With DFT-PBEsol, we obtain for KLaSi4 (Pmmm, No. 47) a DOS near E_F (about ±0.2 eV) of 0.469 states/eV per atom.

With DFT (LDA), we obtain for TiS2 (P-3m1) (+0.5% biaxial strain in the (0001) plane) (remark: doubtful) a DOS near E_F (about ±0.2 eV) of 0.199 states/eV per atom.

With DFT-PBE, we obtain for Ca2BiNbO6 (P4/mmm, No. 123) a DOS near E_F (about ±0.2 eV) of 0.137 states/eV per atom.

With DFT-PBEsol, we obtain for Zr4InAlC2 (P-6m2, No. 187) (with the lattice vectors of Zr4CdAlC2) a DOS near E_F (about ±0.2 eV) of 0.313 states/eV per atom.

Calculations on Be2Ir4GaAl (R-3m, No. 166) ((0001) in-plane biaxial strain of +0.8%) with DFT (r2SCAN) yield a DOS near E_F (about ±0.2 eV) of 0.223 states/eV per atom, an E(ε) − E(0) of 2.079 meV atom⁻¹ and a direction-averaged in-plane stress σ_ip (positive for tension) of 3.473 GPa.

With DFT-PBEsol, we obtain for IrNiSi2 (Pmn2_1, No. 31) ([100]–[001] shear strain: +0.75%) a DOS near E_F (about ±0.2 eV) of 0.174 states/eV per atom, an E(ε) − E(0) of 0.275 meV atom⁻¹ and a shear stress τ of 0.890 GPa.

With DFT-PBEsol, we obtain for NiSi2 (Fm-3m) (-2.4% uniaxial strain along [001]) a DOS near E_F (about ±0.2 eV) of 0.295 states/eV per atom, an average v_F of 6.547 10⁵ m/s, an E(ε) − E(0) of 2.003 meV atom⁻¹ and a stress along the uniaxial loading direction (positive for tension) of -2.037 GPa.

Calculations on HfSi3C2Ge2 (P3m1) with DFT (LDA) yield a DOS near E_F (about ±0.2 eV) of 0.298 states/eV per atom.

Calculations on Be2TaVC2 (P-6m2, No. 187) ((10-10) in-plane biaxial strain of -0.75%) with DFT (r2SCAN) yield a DOS near E_F (about ±0.2 eV) of 0.429 states/eV per atom.

With LAK, we obtain for HfV (P-6m2, No. 187) a DOS near E_F (about ±0.2 eV) of 0.791 states/eV per atom, an average v_F of 2.880 10⁵ m/s, a degree of spin polarisation around E_F of 30.35 % and a maximum site-projected spin moment of 1.489 μ_B.

With DFT-PBE, we obtain for ZrWTe8 (P422, No. 89) ((110) in-plane biaxial strain of -1%) a DOS near E_F (about ±0.2 eV) of 0.281 states/eV per atom.

With DFT-PBEsol, we obtain for ZrWC (P3m1, No. 156) a DOS near E_F (about ±0.2 eV) of 0.576 states/eV per atom, an average v_F of 2.134 10⁵ m/s, a VRH shear modulus G of 67.31 GPa, a Young's modulus E in the Hill approximation of 184.1 GPa, a stiffness matrix element C11 of 397.2 GPa and a stiffness matrix element C12 of 157.1 GPa.

With DFT-PBEsol, we obtain for NiAuSn2 (P-3m1, No. 164) (with the lattice vectors of PtAuSn2) a DOS near E_F (about ±0.2 eV) of 0.519 states/eV per atom and an average v_F of 6.627 10⁵ m/s.

With DFT (LDA), we obtain for hcp Cu (P63/mmc) a DOS near E_F (about ±0.2 eV) of 0.315 states/eV per atom and an average v_F of 9.799 10⁵ m/s.

With WC, we obtain for Zr4PtZn (C2/m, No. 12) (+3% strain along [100], no Poisson relaxation) a DOS near E_F (about ±0.2 eV) of 0.716 states/eV per atom.

Calculations on fluorite-type cobalt disilicide ((001) in-plane biaxial strain of -0.8%) with DFT (r2SCAN) yield a DOS near E_F (about ±0.2 eV) of 0.319 states/eV per atom and an average v_F of 7.975 10⁵ m/s.